{"compound": "ordered In0.75Ga0.25As", "space_group": "I4/mmm, No. 139", "system": "at a pressure of 1.5 GPa", "method": "r²SCAN+D3(BJ)", "average DOS within approximately ±0.2 eV of the Fermi level [states/eV per atom]": 0.524}
{"compound": "NiAs-type MoN", "space_group": "P63/mmc", "system": "+1.8% shear strain between [11-20] and [1-100]", "method": "PBEsol", "average DOS within approximately ±0.2 eV of the Fermi level [states/eV per atom]": 0.462, "average Fermi velocity [10⁵ m/s]": 6.992, "strain energy [meV atom⁻¹]": 1.917, "shearing stress (τ) [GPa]": 3.520}
{"compound": "In3Te2", "space_group": "R-3m, No. 166", "method": "WC", "average DOS within approximately ±0.2 eV of the Fermi level [states/eV per atom]": 0.356}
{"compound": "La4Mg3Ge", "space_group": "P4/mmm, No. 123", "method": "MS-B86bl", "average DOS within approximately ±0.2 eV of the Fermi level [states/eV per atom]": 0.948}